Calculated properties

tetragonal La2AuSb4 (space group P-4m2); r2SCAN+rVV10; reflectance at a wavelength of 450 nm: 42 %; reflectance at a wavelength of 550 nm: 41 %; reflectance at a wavelength of 633 nm: 41 %; reflectance at a wavelength of 650 nm: 43 %
orthorhombic Na2HgGaF8 (space group Cmmm); DFT (r2SCAN); formation energy relative to the convex hull: 37 meV atom⁻¹; atomization energy per atom: 3.45 eV/atom; density: 4.76 g/cc; E_form (SOC): -2.411 eV/atom
orthorhombic CsBaVS4 (space group Pnma); r2SCAN+rVV10; elastic constant C44: 12.7 GPa; elastic constant C55: 14.8 GPa; elastic constant C66: 8.9 GPa
tetragonal Rb2PdSe16 (space group P-4b2); r2SCAN+rVV10; ΔHf: -0.31 eV/atom